DFT results

Calculations on the (11-20) facet of In3Ga2PSb4 [R3m, rhombohedral] (8.8 Å film) with r2SCAN+D3(BJ)-ATM+SOC (remark: doubtful: it includes the strain energy of another functional's geometry) yield a surface energy per unit area of 0.46 J m⁻².
Calculations on the (010) facet of Hg3S2Se [Cc, monoclinic] (6.3 Å film) with DFT-PBEsol yield a theoretical band-gap energy of 0.82 eV.
With N12, we obtain for an isolated sheet of Hf2ZrTiTe8 [C2/m, monoclinic] (2 layers) a work function Φ of 4.59 eV.
Calculations on Sr2P2O7 [C2/m, monoclinic] with OFR2 yield a theoretical largest spacing between adjacent energy levels near the Fermi level of 4.903 eV and a theoretical ε(lowest unoccupied) − ε(highest occupied) of 4.903 eV.
Calculations on the (0001) facet of Fe [R-3m, rhombohedral] (7.7 Å film) with DFT (r2SCAN) yield a magnetic moment of 2.71 Bohr magnetons per atom.
Calculations on the (101) facet of BiNbO4 [I4_1/a, tetragonal] (9.6 Å film) with DFT (r2SCAN) yield an ionisation energy of 6.16 eV.
Calculations on the (110) facet of Cu2HgSnS4 [Pmn2_1, orthorhombic] (10.1 Å film) with sX-LDA yield an ionisation energy of 5.96 eV.
With HISS, we obtain for antimony at the tantalum position (SbTa) in TaSn3S7Se [P3m1, trigonal] (1 in 4) a DOS near EF (about ±0.4 eV) of 0.099 states/eV per atom.
Calculations on the (110) facet of ordered W0.5Mo0.5Pt2 [P4/mmm, tetragonal] (3.9 Å film) with r2SCAN+SOC yield a work function Φ of 5.03 eV.
Calculations on BaSr2S3 [Immm, orthorhombic] with DFT (LDA) yield a theoretical largest spacing between adjacent energy levels near the Fermi level of 2.140 eV and a theoretical ε(lowest unoccupied) − ε(highest occupied) of 2.140 eV.
With hybrid DFT (HSE06), we obtain for the (110) facet of Ti2FePtSb2 [I-42d, tetragonal] (8.5 Å film) an ionisation energy of 4.66 eV.
Calculations on titanium at the silicon position (TiSi) in thortveitite (Sc2Si2O7) [C2/m, monoclinic] (1 in 8) with SevenNet-0 (machine-learned potential) yield a ΔE_sub of -0.48 eV.